Computed values

According to DFT (r2SCAN), the bcc Mo(110) / 4 atomic planes of CsCl-type RuAl(110) / bcc Mo(110) junction (listed from the bottom up, matched at 4:2:4 surface cells, strained by up to 2.8%, close-packed rows parallel) (remark: an idealized interface) has an interlayer spacing (between the RuAl and the upper Mo) of 2.20 Å, a shortest Al-Mo distance (between the RuAl and the upper Mo) of 2.77 Å and a shortest Ru-Mo distance (between the RuAl and the upper Mo) of 2.59 Å. According to HSE06-D3(BJ)//r2SCAN+rVV10, the etch step HF(g) → F (on 1 Ga) + H (on 1 O) (HF splitting its H-F bond, starting over Ga and O) on fluorinated β-Ga2O3(010), with 2.9 terminal F and 8.7 bridging F per nm² (1.37 nm² cell) (remark: not checked against measurements; the surface is metastable, as it has a lower form) has an adsorption energy before reaction (negative if bound) of -1.18 eV, a reaction energy (from the separated reactants to the product) of -0.38 eV and an energy of the same dissociation (from the separated reactants to its lowest product found, which may be bonded otherwise than in the equation) of -0.79 eV.